Simulation summary

Formula & System & measured & Theory & Calculated smallest direct gap [eV] \\
\hline
rock salt LiF & - & band gap = 13.6 eV (direct) & GW (G₀W₀@PBE) & 14.29 \\
defect chalcopyrite ZnGa2S4 & +0.5% uniaxial strain along [100] & - & DFT (PBEsol) & 2.348 \\